Crystal & Symmetry & Case & Functional & Remark & Result \\
\hline
CH3F* → CH3* + F* on Cu(111) & - & - & RPBE//rev-vdW-DF2 & the reactant is unbound in this method, so this means little & barrier height from the adsorbed reactant to the transition state 1.46 eV \\
zinc blende AlAs & #216 & Al vacancy, q = -3, n_def = 1 × 10²⁰ cm⁻³, no scattering by free carriers & PBEsol (partly with r2SCAN force constants) + T-matrix and Boltzmann transport & the same calculation in r2SCAN missed its lab check on dopants that give free carriers; the defect's scattering is probably a little low; the change in the bonds probably reaches beyond the atoms calculated; a lower structure may have been missed; this charge state may not be the stable one & relative decrease in lattice thermal conductivity κL at room temperature 66 %; additional thermal resistivity at room temperature 28 m K/kW \\
amorphous InGaZnO4 bearing 6.9 OH per nm², with adsorbed Si2Cl6 & - & undissociated, 0.86 molecules/nm² & RPBE-D3//r2SCAN+rVV10 & not checked against measurements; one small patch, and a learned potential made the glass; the surface is metastable, as it has a lower form; at best metastable, as a reacted form is lower in r2SCAN+rVV10; a bond of the surface opens & adsorption energy E_ads (negative = exothermic) -0.90 eV \\
splitting of chemisorbed Rh(CO) into a rhodium adatom and adsorbed CO on Rh(111) & - & - & RPBE//rev-vdW-DF2 & - & barrier height from the adsorbed reactant to the transition state 0.42 eV \\
clean Ru(0001) surface after uptake of 7.9 O atoms/nm² & - & reaction 1/2 O2(g) → O(surface), cell area 0.76 nm² & r2SCAN+rVV10 & this method missed its lab check & cumulative average reaction energy up to this coverage, starting from zero -2.92 eV; mean ΔE_rxn from 5.3 nm⁻² up to this coverage -2.57 eV \\
gaseous GaMe2(OCH2CF3) & - & name: dimethyl(2,2,2-trifluoroethoxo)gallium & r2SCAN-D4//ωB97X-D3(BJ) & not checked against measurements & VIE 9.52 eV; AIE 8.76 eV; electron affinity E(optimized neutral) − E(optimized anion) 0.45 eV; negative-ion vertical detachment energy 1.48 eV \\
Hf0.5Zr0.5O2:Ga (Pca2₁, 18.8% cation-site substitution, 4.69% of O sites vacant for charge balance) & - & fully relaxed, single Hf13Zr13Ga6O61 SQS & HSE06 & not checked against measurements & calculated VBM–CBM gap (counting any defect levels) 5.4 eV \\
isolated neutral F–Sr atom pair & - & Φ = V/VC, with VC the bare-nucleus Coulomb repulsion, lowest electronic state found & scalar-relativistic r2SCAN & not checked against measurements & Coulomb screening factor for atoms 1.6 Å apart -0.000809; Coulomb screening factor for atoms 1.8 Å apart -0.00186 \\
β-Si3N4(0001) surface with 6.0 OH groups and 6.0 NH groups per nm² & - & etch step (*N)2(*NH)Si(OH) + HF(g) → (*N)(*NH)SiF(OH) + *NH (HF breaking the Si-N back bond (to *N), with a neighbouring group of the surface as the proton's relay), in-plane cell area of 1.50 nm² & rev-vdW-DF2//r2SCAN+rVV10 & r2SCAN+rVV10 missed its lab check on barriers; the surface is metastable, as it has a lower form & activation energy from the adsorbed state 1.33 eV; ETS (relative to separated reactants) 0.79 eV; reverse energy barrier ΔE‡ relative to an intermediate 0.86 eV; ΔE‡_overall (maximum of Ej − Ei with state j after state i) 1.33 eV \\
aqueous equilibrium [Sn(H2O)6]⁴⁺ ⇌ [Sn(OH)(H2O)5]³⁺ + H⁺ & - & - & DLPNO-CCSD(T)/CBS//B3LYP-D4 plus ωB97M-V/SMD solvation with no outer waters and a literature proton hydration energy & the same calculation in ωB97M-V/SMD missed its lab check; the method's mean absolute error on like measurements is 4.4 log units & acid dissociation constant (pKa) at 25 °C -17.1 \\
wurtzite AlN co-doped with Zn (8.33% of cation sites) and Zr (8.33% of cation sites) & - & (0001) film, εxx = εyy = +3%, single SQS cell (Al40Zn4Zr4N48), single ferroelectric domain & r2SCAN+rVV10 & this method missed its lab check & d33,eff of a clamped film along the film normal 10.55 pm/V \\
aqueous [Ge(H2PO4)(OH)3(H2O)] & - & trigonal bipyramidal, singlet, ligand bound by 1 phosphoryl O, protonated at phosphoryl O ×2; ligand, in any protonation state: phosphate & B3LYP-D4/C-PCM with no outer waters & - & bond length from Ge to the ligand's phosphoryl O 1.886 Å; shortest Ge–O(hydroxide) distance 1.777 Å; maximum Ge–O bond length to a hydroxide ligand 1.791 Å; Ge–Ow bond distance 2.104 Å \\
AlN(0001), with three F for every four top Al atoms & - & surface Al atom (bonded to 3 N, and to Cl of the adsorbate; 1.8 Å below the adsorbate-free surface's top heavy atom) beside reacted AlCl3 (split into AlCl2 (on Al and F) and Cl (on Al)), coverage 1.00 per nm² & r2SCAN on r2SCAN+rVV10 geometries & the slab has an unscreened polarization field; other products may be lower & Q_Bader of Al (ground state) 2.39 e; net Bader charge of the core-ionized aluminum atom, core-hole charge included 2.63 e \\
substitutional C on Si sites at the (101) twin boundary of MnP-type NiSi & - & Si-site substitution at the loosest site, GB area per solute 1.01 nm² & r2SCAN & not checked against measurements; the solute relaxes over 1 Å off that site & segregation energy relative to a substitutional site in bulk NiSi (negative = favorable segregation) -0.35 eV \\
intermetallic NiAl & #221 & jump of one matrix aluminum atom into an adjacent vacant aluminum site, jump vector (1, 0, 0) in fractional coordinates, jump length 2.86 Å & PBEsol & not checked against measurements & migration barrier 1.36 eV \\
hydrogenated amorphous silicon, with 10% H (modelled as H12Si108) & - & reaction Si-Si + NH3 → Si-NH2 + H-Si of one molecule with one Si-Si bond, mean over 3 typical bonds & rev-vdW-DF2 on r2SCAN+rVV10 geometries & barely checked against measurements; a learned potential made the glass; probably about 0.2 eV too low, to judge by coupled cluster on molecules; many such bonds gave no path; at some sites a higher saddle may lie on the way; at some sites it includes the molecule's move from another atom, where it may react more easily & activation energy Ea from the lowest-energy pre-reaction state at the bond 2.39 eV \\
ferroelectric o-phase (Pca21) Hf0.5Zr0.5O2 (001) layer between two grounded Mo (110) contacts & - & 8 cation planes thick, ordered alloy, bcc Mo strained to fit the film, abrupt single-domain model, polarization counted from cubic fluorite, with 1/2 O added and 1/2 H added for each outermost cation at its top interface, polarized toward the top interface & PBEsol with a finer k-mesh on r2SCAN+rVV10 geometries & the same calculation in HSE06 missed its lab check & Schottky barrier for electrons ΦBn (P away from the contact) 1.38 eV; electron barrier height for polarization directed toward the interface 1.26 eV; φBp at the interface where P points from the electrode into the film 2.66 eV; φBp at the interface where P points from the film into the electrode 2.78 eV \\
bare Mo(110) & - & surface Mo atom (bonded to H and 10 Mo, and to Si of the adsorbate; level with the adsorbate-free surface's top heavy atom; one of 3 alike) beside the adsorbed product of the step SiH4 → SiH3* + H*, coverage 0.89 per nm² & r2SCAN+rVV10 & the product may have lower forms & d(Mo–H) 1.85 Å; d_min(Mo–Mo) 2.71 Å; upper end of the Mo–Mo bond-length range 3.16 Å; surface–adsorbate Mo–Si bond length 2.52 Å \\
amorphous In-Ga-Zn oxide (In:Ga:Zn = 2:1:2) & - & Zn atom (neighbours O at 1.91, 1.94 and 1.96 Å; nearest metal Zn at 2.82 Å; 1.89 Å from the defect) at an O vacancy (charge +1; the missing O was bonded to 2 In and 2 Zn; nearest metals Zn at 1.8 Å, Zn at 1.9 Å, In at 2.2 Å, In at 2.6 Å and Ga at 3.3 Å) & LAK on r2SCAN geometries & a learned potential made the glass; it may ionize in a larger cell; this form is never the stable one in HSE06 & local s spin magnetization inside the PAW sphere 0.035 electrons; on-site p spin magnetisation within the PAW radius 0.043 electrons; d-orbital spin population in the atom's PAW sphere 0.010 electrons \\
aqueous cleavage of the Sb-O bond of Sb(OH)2-OSb(OH)2 (a cluster model of the native oxide of a III-V compound of Sb) by HF with H3O⁺ & - & associative reaction path, 1 M etchant as a preformed complex, 3 added explicit waters & PBE0-D3(BJ)/SMD//B3LYP-D4 & this method missed its lab check & G(reactant complex) − G(separated reactants) at 25 °C 0.0 kJ mol⁻¹; Gibbs free energy at 25 °C of adduct intermediate Int1 referenced to the infinitely separated reactants -19.3 kJ mol⁻¹; relative free energy at 25 °C of the adduct formed as the second intermediate, with the sum of the isolated reactants set to zero -10.9 kJ mol⁻¹; Gibbs free energy change from the separated reactants to the product complex at 25 °C -17.1 kJ mol⁻¹ \\
electron-attachment-induced fragmentation of vapor-phase BBrI2 into BBrI⁻ and neutral I & - & - & r2SCAN-D4//ωB97X-D3(BJ) & not checked against measurements & thermochemical onset at 0 K 1.68 eV \\
a free-standing (100) film of 6 cation layers cut from monoclinic (P21/c) Hf0.5Zr0.5O2 & - & Hf and Zr in alternate planes, at +3% biaxial strain, bare & r2SCAN+rVV10 & not checked against measurements & γ_surf (mean of both faces, relative to the equally strained crystal) 1.9 J/m2; energy with respect to strain-free monoclinic bulk (P21/c) 660.7 meV per cation; energy of the equally strained parent crystal relative to the unstrained bulk monoclinic (P21/c) phase 74.4 meV per cation; abs(E_vac(top face) − E_vac(bottom face)) 0.00 eV \\
previously adsorbate-free (110) face of rutile-structure TiO2 loaded with 2.6 HCl per square nanometer & - & cell area 1.15 nm² & r2SCAN+rVV10 & from a provisional projection; sensitive to the slab's thickness & average Ti-O back-bond ICOHP before surface modification (bonds that stay intact, surface Ti that receives 1 added Cl) -4.71 eV; post-modification mean ICOHP of surviving back bonds to O at surface Ti bonded to 1 added Cl -3.90 eV \\
anti-aligned bilayer HfSe2 under interlayer sliding (initial stacking AbC AcB, final stacking AbC BaC) & - & out-of-plane pressure of 4 GPa, stacking labeled bottom to top, anions in uppercase & LDA & not checked against measurements & shear domain-wall energy per unit length in the FK model 1.072 eV/nm; line energy of a tensile domain wall in the Frenkel-Kontorova model 1.681 eV/nm; tensile domain wall width (Frenkel-Kontorova model) 4.20 nm \\
gas-phase reaction AlH2(OSiMe3) → AlH + SiMe3(OH) & - & - & ωB97M(2)//PBE0-D3(BJ) & not checked against measurements & enthalpy of activation at 298 K (one step) 315.0 kJ mol⁻¹ \\
a-Al2O3/a-In3GaZn2O8 stack & - & O atom (bonded to 2 Al at 1.75 to 1.77 Å and 1 Ga at 2.17 Å; 4.9 Å from the defect's centre; 1.8 Å into the amorphous Al2O3 from the interface) at an O vacancy (charge 0; 2.8 Å into the amorphous In3GaZn2O8 from the interface) in a stack & HSE06 ΔSCF & atoms' shifts narrowly missed their lab check; one small model of the interface; includes a wider rearrangement of the stack; includes this model's interface dipole & O 1s XPS peak shift toward higher binding energy from the average position inside the amorphous In3GaZn2O8 before the defect is introduced 0.81 eV \\
gaseous SiH2Cl & - & name: chlorosilyl radical & PBE0-D3(BJ)//ωB97X-D3(BJ) & - & AIE 7.98 eV \\
rutile cell of 8 TiO2 formula units in which tellurium replaces 4 of the titanium atoms & - & single SQS, zero stress, space group P1, ideal rutile axes with a ≤ b & PBEsol & not checked against measurements; functionals give different forms of the rutile cell; the cell is polar, so this may be a frozen ferroelectric's response; undoped rutile TiO2 comes out much too soft; includes local shifts around the defects & ionic polarization P_ion (nominal charges) 27.7 μC cm⁻² \\
gas-phase dissociative ionization e⁻ + HfCp2F2 → HfCp2F + F⁺ + 2 e⁻ & - & - & r2SCAN-D4//ωB97X-D3(BJ) & not checked against measurements & thermochemical onset at 0 K 23.77 eV \\
isolated neutral Ta–Ir atom pair & - & energetically most favorable electronic state identified & scalar-relativistic r2SCAN & - & energy of the HOMO with the atoms 1.6 Å apart -3.98 eV; energy of the HOMO with the atoms 1.8 Å apart -3.70 eV; energy of the HOMO with the atoms 2 Å apart -4.05 eV \\
amorphous SiO2 with 4.1 OH per 100 Å² of surface & - & Mo(CO)6 adsorbed on a full inhibitor layer of (dimethylamino)trimethylsilane (bound by SiMe3(NMe2) + H* → SiC3H9* + C2H7N; 2.8 per nm²), less one molecule per cell,, supercell area of 1.45 nm² & optB88-vdW//r2SCAN+rVV10 & not checked against measurements; one patch of a glass that a learned potential made; the slab has a lower form & E_ads of the molecule (negative = bound) -0.80 eV \\
α-PbO2-type TiO2 with 4 Ta for Ti and 1 Ti vacancy in 16 formula units & - & lowest arrangement found, stress-free & r2SCAN+rVV10 & this method missed its lab check; the rutile cell can't hold a distortion that may lower it; these methods wrongly put other TiO2 phases below rutile; the α-PbO2-type cell's phonons weren't tested & ΔE vs. rutile -10.9 meV per formula unit \\